DFT results

With MACE-MPA-0 (machine-learned potential), we obtain for hexagonal BaMg6Ag4 in No. 187 a polycrystalline shear modulus in the Voigt-Reuss-Hill approximation of 19.38 GPa, an E_VRH of 49.96 GPa, an elastic stiffness constant C11 of 63.17 GPa, an elastic stiffness constant C12 of 28.66 GPa, an elastic stiffness constant C13 of 28.14 GPa and an elastic stiffness constant C33 of 59.08 GPa.
Calculations on monoclinic C5H4Br2OS2 in No. 15 with SevenNet-0+D3(BJ) (machine-learned potential) yield a polycrystalline shear modulus in the Voigt-Reuss-Hill approximation of 5.43 GPa, an E_VRH of 14.29 GPa and a ν_VRH of 0.316.
With MACE-MPA-0 (machine-learned potential), we obtain for orthorhombic FeNiSe2 in No. 58 a polycrystalline shear modulus in the Voigt-Reuss-Hill approximation of 28.46 GPa, an E_VRH of 75.42 GPa, a ν_VRH of 0.325, a v_L (polycrystal) of 3.888 km/s, a polycrystalline shear wave velocity of 1.980 km/s and a Debye characteristic temperature from elastic data of 264.5 K.
In experiments on PbS (cubic, Fm-3m), the shear modulus is 33 GPa (polycrystal, 293 K, isotropic average from single-crystal data) and the Young's modulus is 84 GPa (polycrystal, 293 K). Calculations on tetragonal lead sulfide in No. 139 with rev-vdW-DF2 yield a polycrystalline shear modulus in the Voigt-Reuss-Hill approximation of 31.69 GPa and an E_VRH of 80.17 GPa.
With MACE-MPA-0 (machine-learned potential), we obtain for tetragonal SrNi2SiGe in No. 107 a polycrystalline shear modulus in the Voigt-Reuss-Hill approximation of 40.47 GPa, an E_VRH of 99.73 GPa, an elastic stiffness constant C11 of 143.9 GPa, an elastic stiffness constant C12 of 15.13 GPa, an elastic stiffness constant C13 of 41.61 GPa and an elastic stiffness constant C33 of 81.99 GPa.
Calculations on monoclinic Mn2Pt3Ni2 in No. 8 with MACE-MPA-0 (machine-learned potential) yield a polycrystalline shear modulus in the Voigt-Reuss-Hill approximation of 61.90 GPa, an E_VRH of 166.5 GPa, a ν_VRH of 0.345, a v_L (polycrystal) of 4.368 km/s, a polycrystalline shear wave velocity of 2.125 km/s and a Debye characteristic temperature from elastic data of 294.5 K.
With GGA-PBEsol, we obtain for tetragonal LiIn3Sb2Te2 in No. 115 a polycrystalline shear modulus in the Voigt-Reuss-Hill approximation of 14.51 GPa, an E_VRH of 37.91 GPa, an elastic stiffness constant C11 of 63.38 GPa, an elastic stiffness constant C12 of 16.04 GPa and an elastic stiffness constant C13 of 24.84 GPa.
With PET-OMat-S (machine-learned potential), we obtain for monoclinic MgPb2SnS4 in No. 12 a polycrystalline shear modulus in the Voigt-Reuss-Hill approximation of 27.63 GPa, an E_VRH of 70.53 GPa, a ν_VRH of 0.276, a v_L (polycrystal) of 3.906 km/s, a polycrystalline shear wave velocity of 2.172 km/s and a Debye characteristic temperature from elastic data of 248.6 K.
Calculations on monoclinic Rb2HfCl4Br2 in No. 12 with PET-OMat-S (machine-learned potential) yield a polycrystalline shear modulus in the Voigt-Reuss-Hill approximation of 2.08 GPa, an E_VRH of 5.66 GPa, a ν_VRH of 0.357, a v_L (polycrystal) of 1.628 km/s, a polycrystalline shear wave velocity of 0.768 km/s and a Debye characteristic temperature from elastic data of 79.45 K.
With PET-OMat-S (machine-learned potential), we obtain for monoclinic Sr2Cu2TiSe5 in No. 12 a polycrystalline shear modulus in the Voigt-Reuss-Hill approximation of 23.41 GPa, an E_VRH of 60.25 GPa, a ν_VRH of 0.287, a v_L (polycrystal) of 3.835 km/s, a polycrystalline shear wave velocity of 2.097 km/s and a Debye characteristic temperature from elastic data of 244.0 K.
With MACE-MPA-0 (machine-learned potential), we obtain for orthorhombic CeRu2BP in No. 63 a polycrystalline shear modulus in the Voigt-Reuss-Hill approximation of 64.57 GPa, an E_VRH of 172.2 GPa, a ν_VRH of 0.334, a v_L (polycrystal) of 5.616 km/s, a polycrystalline shear wave velocity of 2.804 km/s and a Debye characteristic temperature from elastic data of 375.4 K.
With PET-OMat-S (machine-learned potential), we obtain for trigonal In2Al6As7Bi in No. 156 a polycrystalline shear modulus in the Voigt-Reuss-Hill approximation of 28.40 GPa, an E_VRH of 73.11 GPa, an elastic stiffness constant C11 of 95.67 GPa, an elastic stiffness constant C12 of 37.35 GPa, an elastic stiffness constant C13 of 34.33 GPa and an elastic stiffness constant C33 of 112.1 GPa.
Calculations on Ba2SiTeSe3 in P21/m with SevenNet-l3i5+D3(BJ) (machine-learned potential) yield a polycrystalline shear modulus in the Voigt-Reuss-Hill approximation of 12.53 GPa, an E_VRH of 32.82 GPa, a ν_VRH of 0.309, a v_L (polycrystal) of 2.990 km/s, a polycrystalline shear wave velocity of 1.571 km/s and a Debye characteristic temperature from elastic data of 166.2 K.
In the lab, CuInTe2 (I-42d) shows a Young's modulus of 64 GPa (chalcopyrite, ultrasound). With GGA-PBEsol, we obtain for chalcopyrite copper indium telluride a polycrystalline shear modulus in the Voigt-Reuss-Hill approximation of 20.72 GPa, an E_VRH of 54.72 GPa, an elastic stiffness constant C11 of 68.25 GPa, an elastic stiffness constant C12 of 42.67 GPa, an elastic stiffness constant C13 of 41.90 GPa and an elastic stiffness constant C33 of 67.40 GPa.
Calculations on orthorhombic Co2PtAl3 in No. 65 with MACE-MPA-0 (machine-learned potential) (remark: doubtful: it relaxed to a cell whose proportions differ from the given one's by over 8%) yield a polycrystalline shear modulus in the Voigt-Reuss-Hill approximation of 70.41 GPa, an E_VRH of 188.3 GPa, a ν_VRH of 0.337, a v_L (polycrystal) of 5.770 km/s, a polycrystalline shear wave velocity of 2.859 km/s and a Debye characteristic temperature from elastic data of 409.9 K.
With MACE-MPA-0 (machine-learned potential), we obtain for monoclinic IrPt5 in No. 12 (pressure: 16 GPa) a polycrystalline shear modulus in the Voigt-Reuss-Hill approximation of 100.8 GPa, an E_VRH of 276.1 GPa, a ν_VRH of 0.369, a v_L (polycrystal) of 4.696 km/s, a polycrystalline shear wave velocity of 2.138 km/s and a Debye characteristic temperature from elastic data of 293.2 K.
With GGA-PBEsol, we obtain for hexagonal K4Na2SbBi in No. 187 a polycrystalline shear modulus in the Voigt-Reuss-Hill approximation of 9.66 GPa, an E_VRH of 23.77 GPa, an elastic stiffness constant C11 of 31.18 GPa, an elastic stiffness constant C12 of 9.33 GPa and an elastic stiffness constant C13 of 6.19 GPa.
Calculations on LiY2RuO6 in P21/c with MACE-MPA-0 (machine-learned potential) yield a polycrystalline shear modulus in the Voigt-Reuss-Hill approximation of 56.44 GPa, an E_VRH of 146.3 GPa, a ν_VRH of 0.296, a v_L (polycrystal) of 5.962 km/s, a polycrystalline shear wave velocity of 3.207 km/s and a Debye characteristic temperature from elastic data of 471.5 K.
With PET-OMat-S (machine-learned potential), we obtain for rhombohedral HfTa2VC3 in No. 160 a polycrystalline shear modulus in the Voigt-Reuss-Hill approximation of 121.2 GPa, an E_VRH of 309.4 GPa, an elastic stiffness constant C11 of 443.7 GPa, an elastic stiffness constant C12 of 133.9 GPa, an elastic stiffness constant C13 of 131.7 GPa and an elastic stiffness constant C33 of 396.8 GPa.
When CO2 (solid, Pa-3) is measured, the Young's modulus is 13.12 GPa (80 K). With rVV10, we obtain for tetragonal carbon dioxide in No. 136 a polycrystalline shear modulus in the Voigt-Reuss-Hill approximation of 4.58 GPa, an E_VRH of 11.90 GPa, an elastic stiffness constant C11 of 11.32 GPa, an elastic stiffness constant C12 of 8.66 GPa and an elastic stiffness constant C13 of 8.89 GPa.
Calculations on rhombohedral Ni2Cu5 in No. 166 with EAM (force field) yield a polycrystalline shear modulus in the Voigt-Reuss-Hill approximation of 60.61 GPa, an E_VRH of 158.8 GPa, an elastic stiffness constant C11 of 248.2 GPa, an elastic stiffness constant C12 of 99.63 GPa, an elastic stiffness constant C13 of 77.22 GPa and an elastic stiffness constant C33 of 249.7 GPa.
Calculations on orthorhombic TaTiMn in No. 74 with SevenNet-l3i5 (machine-learned potential) yield a polycrystalline shear modulus in the Voigt-Reuss-Hill approximation of 53.37 GPa, an E_VRH of 146.9 GPa, a ν_VRH of 0.377, a v_L (polycrystal) of 5.075 km/s, a polycrystalline shear wave velocity of 2.257 km/s and a Debye characteristic temperature from elastic data of 307.5 K.
Calculations on monoclinic Co2Pt3Ni3 in No. 6 with EAM (force field) yield a polycrystalline shear modulus in the Voigt-Reuss-Hill approximation of 56.16 GPa, an E_VRH of 154.3 GPa, a ν_VRH of 0.374, a v_L (polycrystal) of 4.309 km/s, a polycrystalline shear wave velocity of 1.934 km/s and a Debye characteristic temperature from elastic data of 282.5 K.
Calculations on zircon-type bismuth vanadate with PET-MAD-S 1.6 (machine-learned potential) yield a polycrystalline shear modulus in the Voigt-Reuss-Hill approximation of 36.68 GPa, an E_VRH of 99.41 GPa, an elastic stiffness constant C11 of 194.4 GPa, an elastic stiffness constant C12 of 45.26 GPa, an elastic stiffness constant C13 of 77.37 GPa and an elastic stiffness constant C33 of 264.1 GPa.